NbWS2Te2 (P3m1), +1% uniaxial strain along [1-100], other dimensions held / r2SCAN meta-GGA / electronic DOS in a window of about ±0.2 eV centered on the Fermi energy 0.608 states/eV per atom
niccolite (nickel monoarsenide), P = 5 GPa / DFT (PBEsol) / electronic DOS in a window of about ±0.2 eV centered on the Fermi energy 0.554 states/eV per atom / average vF 5.419 10⁵ m/s
Ni2PdSn (#225) / DFT (PBE) / electronic DOS in a window of about ±0.2 eV centered on the Fermi energy 0.582 states/eV per atom / average vF 5.762 10⁵ m/s
NbSiP (#129), same cell size and shape as NbSiAs / r2SCAN meta-GGA / electronic DOS in a window of about ±0.2 eV centered on the Fermi energy 0.239 states/eV per atom / G_VRH 77.46 GPa / Young's modulus E in the Hill approximation 193.8 GPa / elastic modulus C11 275.8 GPa / elastic modulus C12 55.68 GPa / elastic modulus C13 52.81 GPa
CrW3C2N2 (#42) / r2SCAN meta-GGA / electronic DOS in a window of about ±0.2 eV centered on the Fermi energy 0.374 states/eV per atom
yttrium tritelluride (#63), +4.5% shear, axes [010] and [001] / DFT-LDA / electronic DOS in a window of about ±0.2 eV centered on the Fermi energy 0.246 states/eV per atom
HfTi3N4 (#65) / DFT (PBE) / electronic DOS in a window of about ±0.2 eV centered on the Fermi energy 0.418 states/eV per atom
SiGe (#119) / r2SCAN meta-GGA / electronic DOS in a window of about ±0.2 eV centered on the Fermi energy 0.339 states/eV per atom / average vF 13.72 10⁵ m/s